Computed values

Re substitutional at the Mo site of freestanding single-layer 2H-MoTe2 / dielectric-dependent range-separated hybrid r2SCAN (remark: such values missed their lab check) / transition level above valence band (+1/0): 1.05 eV / transition level below conduction band (+1/0): 0.85 eV / transition level relative to the vacuum level (+1/0): -4.34 eV / transition level above valence band (0/-1): 1.61 eV / transition level below conduction band (0/-1): 0.29 eV / transition level relative to the vacuum level (0/-1): -3.79 eV
one excess In atom in hydrogenated a-Si with 10% H, average of the lowest-energy sites of the cells / DFT-r2SCAN (remark: not checked against measurements; a learned potential made the glass; charge or spin leaves the guest in some cells; inside a band) / transition level above valence band (+3/+1): -0.31 eV
IGZO (P2/m), missing zinc atom (V_Zn), cation-ordered structure, total magnetic moment 1 μB for q = +1 and 0 μB for q = 0 / DFT-HSE06 (remark: one charge is never the lowest (negative U)) / transition level above valence band (+1/0): 1.29 eV / transition level below conduction band (+1/0): 1.73 eV
α-Al2O3 (R-3c), vacancy of Al, net spin 3 μB at charge 0 and 2 μB at charge -1 / HISS (remark: the spin is unsure; this method missed its lab check) / transition level above valence band (0/-1): 2.06 eV / transition level below conduction band (0/-1): 7.39 eV
4H-silicon carbide, carbon–oxygen defect pair (C_Si–O_C), minimum-energy configuration at every charge state / DFT-HSE06 (remark: not checked against measurements) / transition level above valence band (+2/+1): 1.32 eV / pressure coefficient of the transition level's height above the valence band (+2/+1): 4 meV/GPa / pressure coefficient of the transition level's depth below the conduction band (+2/+1): -2 meV/GPa
wurtzite aluminum nitride, silicon–nitrogen defect pair (Si_Al–N_i), minimum-energy configuration at every charge state / DD-r2SCAN (remark: the pair may not be bound; not checked against measurements) / transition level above valence band (+2/+1): 1.81 eV / pressure coefficient of the transition level's height above the valence band (+2/+1): -12 meV/GPa / pressure coefficient of the transition level's depth below the conduction band (+2/+1): 56 meV/GPa
greenockite (cadmium sulfide), molybdenum in an interstitial position (Mo_i) / DD-RSH-CAM (remark: a lower state may be missing; less sure for a partly filled d or f shell; this method missed its lab check) / transition level above valence band (+3/+2): 1.50 eV / transition level below conduction band (+3/+2): 1.31 eV / transition level above valence band (+2/+1): 2.27 eV / transition level below conduction band (+2/+1): 0.54 eV / transition level above valence band (+1/0): 2.76 eV / transition level below conduction band (+1/0): 0.05 eV
wurtzite GaN (P63mc), Nb on Ga's site, net spin 0 μB at charge +2 and 1 μB at charge +1 / HISS (remark: this method missed its lab check) / transition level above valence band (+2/+1): 2.56 eV / transition level below conduction band (+2/+1): 1.50 eV
ferroelectric orthorhombic hafnium oxide, argon in an interstitial position (Ar_i) / r2SCAN with HSE06 band edges (remark: the carriers may be the host's own; a lower state may be missing; the host's gap may be too narrow; the carriers probably lie mostly on the host's atoms; the guest may have taken a host atom's site) / transition level above valence band (+2/0): 1.55 eV / transition level below conduction band (+2/0): 4.54 eV
beta-gallium oxide, tellurium substitutional on oxygen (Te_O), O site with Ga coordination number 3 and average bond distance 1.91 Å, supercell moment 0 μB for charge +4, 1 μB for charge +3 / DD-r2SCAN (remark: the same atoms are lower as another defect; one charge is never the lowest (negative U); an unsure charge correction) / transition level above valence band (+4/+3): 2.58 eV / transition level below conduction band (+4/+3): 2.96 eV
B substitutional at the Sn site of freestanding single-layer 1T-SnS2 / dielectric-dependent range-separated hybrid r2SCAN (remark: one charge is never the lowest in HSE06 (negative U); such values missed their lab check) / transition level above valence band (+1/0): 2.29 eV / transition level below conduction band (+1/0): 1.30 eV / transition level relative to the vacuum level (+1/0): -5.74 eV / transition level above valence band (0/-1): 2.05 eV / transition level below conduction band (0/-1): 1.53 eV / transition level relative to the vacuum level (0/-1): -5.97 eV
S site substituted by OH in free-standing 2D 1T-HfS2 / r2SCAN+rVV10+SOC (remark: depends on the cell's size; such values missed their lab check) / transition level above valence band (0/-1): 1.68 eV / transition level below conduction band (0/-1): -0.12 eV / transition level relative to the vacuum level (0/-1): -4.96 eV